DFT results

Within r²SCAN with HSE06 band edges, S vacancy in SrB2S4 (space group P21/c) (site 4e at 0.37 0.6 0.83, in the growth that favours it most) (remark: further charges may be stable) is found to have a formation energy (charge +2, Fermi level at VBM) of -0.94 eV, a formation energy (charge +1, Fermi level at VBM) of 1.04 eV, a formation energy (charge 0, Fermi level at VBM) of 2.38 eV, a formation energy (charge -1, Fermi level at VBM) of 4.71 eV and a formation energy (charge -2, Fermi level at VBM) of 8.23 eV.

Interstitial H in Ba2MgBi2 (space group Cmc21) (in the growth that favours it most) was studied in r²SCAN+rVV10 with HSE06 band edges, where its formation energy (charge +1, Fermi level at VBM) equals 1.03 eV and its formation energy (charge -1, Fermi level at VBM) equals 1.55 eV.

Within r²SCAN with HSE06 band edges, interstitial Pd in wurtzite AlN (space group P63mc) (in the growth that favours it most) is found to have a formation energy (charge -3, Fermi level at VBM) of 24.87 eV.

Within r²SCAN with HSE06 band edges, Cl on S's site in Ca2SiS4 (space group Pnma) (site 8d at 0.17 0.54 0.27, in the growth that favours it most) is found to have a formation energy (charge +1, Fermi level at VBM) of -1.12 eV, a formation energy (charge 0, Fermi level at VBM) of 1.56 eV and a formation energy (charge -1, Fermi level at VBM) of 4.65 eV.